DFT results

Calculations on outward P diffusion at Pd(111) (1.7 P atoms/nm², from its most stable site 2.15 to 4.3 Å deep to that up to 2.15 Å deep) with RPBE on rescaled rev-vdW-DF2 geometries (remark: not checked against measurements) yield an overall barrier (without zero-point energy) of 2.10 eV.
With HSE06-D3(BJ)//r²SCAN+rVV10, we obtain for the reaction Si-H* + Mn(iPr-amd)2 → Si-Mn(iPr-amd)* + HiPr-amd (ligand exchange on a hydrogen-ended surface; iPr-amd = N,N'-diisopropylacetamidinato) on Si(100)-(2×1), with one H on each dimer atom (1.18 nm² cell) (remark: not checked against measurements) an overall barrier (largest rise from any state to a later one, desorption included) of 1.66 eV.
With RPBE on rescaled rev-vdW-DF2 geometries, we obtain for inward diffusion of Si at the Ir(111) surface (1.7 Si atoms/nm², from its most stable site on the surface to that 2.15 to 4.3 Å deep) (remark: not checked against measurements; the saddle leads to a state with a displaced host atom) an overall barrier (without zero-point energy) of 4.35 eV.
Calculations on outward hopping of S at the Si termination of Mo₃Si(110) (1.5 S atoms/nm², from its most stable site 2.15 to 4.3 Å deep to that up to 2.15 Å deep) with BEEF-vdW on rescaled rev-vdW-DF2 geometries (remark: not checked against measurements; metastable, as a structure with a displaced host atom lies over 1 eV lower) yield an overall barrier (without zero-point energy) of 0.93 eV.
With r²SCAN+rVV10, we obtain for the ligand transfer F* + Ga(CH3)3 → CH3* + GaF(CH3)2, which hands CH3 to a top Sn atom (originally bonded to 6 F) on SnF₄(001) (1.65 nm² cell) (remark: this method missed its lab check on barriers; a more strongly bound state lies off this path) an overall barrier (largest rise from any state to a later one, desorption included) of 1.09 eV.
Calculations on the ligand transfer F* + Ti(NMe2)4 → NMe2* + TiF(NMe2)3, which hands NMe2 to a top Li atom (originally bonded to 5 F) on LiF(100) (1.18 nm² cell) with rev-vdW-DF2//r²SCAN+rVV10 (remark: r2SCAN+rVV10 missed its lab check on barriers; a higher saddle may lie on the way; a lower path may exist; the saddle may be that of another motion) yield an overall barrier (largest rise from any state to a later one, desorption included) of 2.06 eV.
Calculations on the ligand transfer Cl* + Hhfac → hfac* + HCl, which hands hfac to a top Ga atom (originally bonded to 3 N and 2 Cl) on (0001) surface of GaN with an Cl : top-Ga ratio of 3 : 4 (1.05 nm² cell) with RPBE//r²SCAN+rVV10 (remark: r2SCAN+rVV10 missed its lab check on barriers; a higher saddle may lie on the way; a lower path may exist; includes a rearrangement after desorption; the polar slab has an unscreened field) yield an overall barrier (largest rise from any state to a later one, desorption included) of 3.43 eV.
Calculations on the etch step (*Ge)2(*GeH)Ge• + FNO(g) → (*Ge)2(*GeH)GeF + NO(g) (the dangling bond taking F from FNO) on hydrogen-passivated Ge(100)-2×1 surface with one hydrogen atom on each dimer atom (1.28 nm² cell) with HSE06-D3(BJ)//r²SCAN+rVV10 with a ωB97M-V cluster correction (remark: r2SCAN+rVV10 missed its lab check on barriers; no saddle was found; semilocal DFT tends to lower or remove radicals' barriers; the barrier from the intact adsorbed state is unknown) yield an overall barrier (largest rise from any state to a later one, desorption included) of 0.18 eV.
Calculations on the reaction O-GaEt2* + OH → O-GaEt(CH2CH2)* + H2O (hydrogen abstraction by a radical; following O-H* + GaEt3 → O-GaEt2* + C2H6; the grafted Ga is bonded to one O and one OH of the surface) on SiO₂(101) (α-cristobalite, 4.9 single silanols/nm²) (1.63 nm² cell) with rev-vdW-DF2//r²SCAN+rVV10 (remark: not checked against measurements; no saddle was found) yield an overall barrier (largest rise from any state to a later one, desorption included) of 0.56 eV.
Calculations on the ligand transfer F* + BBr3 → Br* + BFBr2, which hands Br to a top Sc atom (originally bonded to 5 F) on fivefold-coordinated site on ScF₃(100) (1.62 nm² cell) with ωB97M-V//r²SCAN+rVV10 (remark: r2SCAN+rVV10 missed its lab check on barriers; a higher saddle may lie on the way; a lower path may exist; a more strongly bound state lies off this path; the saddle covers only a later part of the step) yield an overall barrier (largest rise from any state to a later one, desorption included) of 1.46 eV.
Calculations on outward migration of C at the FM Ni(111) surface (2.1 C atoms/nm², from its most stable site 2.15 to 4.3 Å deep to that up to 2.15 Å deep) with RPBE on rescaled rev-vdW-DF2 geometries (remark: the same calculation in rev-vdW-DF2 missed its lab check) yield an overall barrier (without zero-point energy) of 1.80 eV.
With RPBE//r²SCAN+rVV10, we obtain for the ligand transfer F* + Si(CH3)3(NMe2) → NMe2* + SiF(CH3)3, which hands NMe2 to the added Al atom (originally bonded to 5 F) on defective α-AlF₃(011̄2) surface with one AlF₃ added as an ad-unit (1.92 nm² cell) (remark: r2SCAN+rVV10 missed its lab check on barriers; the product has a lower form) an overall barrier (largest rise from any state to a later one, desorption included) of 1.88 eV.
Calculations on the ligand transfer F* + SiBr4 → Br* + SiFBr3, which hands Br to a top Hf atom (originally bonded to 5 F and 3 O) on fluorinated monoclinic HfO2(-111), with 18.3 F per nm² (1.31 nm² cell) with rev-vdW-DF2//r²SCAN+rVV10 (remark: r2SCAN+rVV10 missed its lab check on barriers; a higher saddle may lie on the way; a lower path may exist; the product has a lower form; the starting site has a lower form; the surface is metastable, as it has a lower form) yield an overall barrier (largest rise from any state to a later one, desorption included) of 1.52 eV.
Calculations on the etch step *Ga + *SbH2 + HCl(g) → *Ga-Cl + SbH3(g) (HCl turning SbH2 into SbH3; once the site has reacted with 2 HCl) on adsorbate-free GaSb(110) (1.58 nm² cell) with RPBE//r²SCAN+rVV10 (remark: not checked against measurements; a better way to the gas may need less; a higher saddle may lie on the way; the saddle covers only a later part of the step) yield an overall barrier (largest rise from any state to a later one, desorption included) of 0.81 eV.
With rev-vdW-DF2//r²SCAN+rVV10, we obtain for the ligand transfer Cl* + Zn(C2H5)2 → C2H5* + ZnCl(C2H5), which hands C2H5 to a top Cu atom (originally bonded to 3 Cl) on CuCl(110) (1.60 nm² cell) (remark: r2SCAN+rVV10 missed its lab check on barriers; other bonds change too; the product has a lower form; the saddle may be that of another motion; the whole slab distorted, so it may not be the real surface) an overall barrier (largest rise from any state to a later one, desorption included) of 1.19 eV.
Calculations on outward O diffusion at Pt(111) (the most weakly bound atom of an adsorbed layer of 4.2 O atoms/nm² (2 per cell), with the others left on the surface, from its most stable site up to 2.15 Å deep to that on the surface) with r²SCAN+rVV10 on rescaled rev-vdW-DF2 geometries (remark: not checked against measurements) yield an overall barrier (without zero-point energy) of 0.22 eV.
Calculations on inward diffusion of O at the TiN(100) surface (1.4 O atoms/nm², from its most stable site on the surface to that up to 2.15 Å deep) with BEEF-vdW on rescaled rev-vdW-DF2 geometries (remark: not checked against measurements) yield an overall barrier (without zero-point energy) of 3.34 eV.
Calculations on the etch step (*O)SiF3 + HCl(g) → *OH + SiClF3(g) (HCl breaking the last Si-O back bond; once the site has reacted with 2 HF; the site also has a dative bond to *NH2) on amorphous Si₂N₂O terminated with 1.7 NH₂, 3.4 OH and 3.4 NH groups per nm² (at the Si that starts bonded to F at 1.64, F at 1.64, F at 1.67, N at 1.75 and O at 1.77 Å, whose 1.77 Å bond breaks, 1.18 nm² cell) with r²SCAN+rVV10 (remark: this method missed its lab check on barriers; a higher saddle may lie on the way; a proton is already shared or passed in the adsorbed state; includes a rearrangement after desorption; its edge-sharing tetrahedra may be unusually reactive; one patch of a glass that a learned potential made; one site of one small amorphous model; other bonds change too; the reference surface relaxed to a lower form; the surface is metastable, as it has a lower form) yield an overall barrier (largest rise from any state to a later one, desorption included) of 2.94 eV.
Calculations on outward diffusion of O at the N-terminated ε-TaN(101̄1) surface (1.2 O atoms/nm², from its most stable site up to 2.15 Å deep to that on the surface) with r²SCAN+rVV10 on rescaled rev-vdW-DF2 geometries (remark: not checked against measurements; metastable, as a structure with a displaced host atom lies lower) yield an overall barrier (without zero-point energy) of 0.14 eV.
With rev-vdW-DF2//r²SCAN+rVV10, we obtain for the ligand transfer F* + Sn(acac)2 → acac* + SnF(acac), which hands acac to a top Sn atom (originally bonded to 5 O and 1 F) on fluorinated (110)-oriented rutile SnO₂ with a surface fluorine concentration of 9.3 atoms nm⁻² (1.29 nm² cell) (remark: r2SCAN+rVV10 missed its lab check on barriers; a higher saddle may lie on the way; a lower path may exist; a structure isn't fully relaxed; its electronic state is in doubt; sensitive to the slab's thickness; the saddle may be that of another motion) an overall barrier (largest rise from any state to a later one, desorption included) of 3.89 eV.
With HSE06-D3(BJ)//r²SCAN+rVV10, we obtain for the ligand transfer F* + BBr3 → Br* + BFBr2, which hands Br to a top Hf atom (originally bonded to 6 F) on HfF₄(100) (1.52 nm² cell) (remark: r2SCAN+rVV10 missed its lab check on barriers; a lower path may exist; a more strongly bound state lies off this path) an overall barrier (largest rise from any state to a later one, desorption included) of 0.31 eV.
Calculations on O migration (inward) at NiAl(100) (Al termination) (the most weakly bound atom of an adsorbed layer of 10.6 O atoms/nm² (7 per cell), with the others left on the surface, from its most stable site on the surface to that up to 2.15 Å deep) with BEEF-vdW on rescaled rev-vdW-DF2 geometries (remark: not checked against measurements; the layer reconstructs the surface, and other reconstructions may be lower; metastable, as a structure with a displaced host atom lies lower; a whole plane shifted sideways, so it may depend on the slab's size; the saddle leads to a state with a displaced host atom) yield an overall barrier (without zero-point energy) of 1.61 eV.
Calculations on the reaction O-Hf(C5H5)(NMe2)2* + H2O → O-Hf(C5H5)(NMe2)(OH)* + HNMe2 (co-reactant's ligand exchange; following O-H* + HfCp(NMe2)3 → O-Hf(C5H5)(NMe2)2* + HNMe2; the grafted Hf is bonded to one O of the surface) on a-Ta₂O₅ with 4.7 OH/nm² (1.27 nm² cell) with ωB97M-V//r²SCAN+rVV10 (remark: r2SCAN+rVV10 missed its lab check on barriers; a higher saddle may lie on the way; a lower path may exist; one patch of a glass that a learned potential made; other bonds change too; the barrier may be largely the molecule's release from another site; the path ends above the lowest product, and the step's own rise may be far lower; the starting surface has a lower form) yield an overall barrier (largest rise from any state to a later one, desorption included) of 1.40 eV.
Calculations on the etch step (*P)2(*PBr)GaBr → the surface without it + GaBr(g) (GaBr leaving; once the site has reacted with 1 Br2) on adsorbate-free GaP(110) (1.25 nm² cell) with RPBE//r²SCAN+rVV10 (remark: not checked against measurements; a spin crossing wasn't calculated; it's only for a move to another site; the saddle may be that of another motion) yield an overall barrier (largest rise from any state to a later one, desorption included) of 2.46 eV.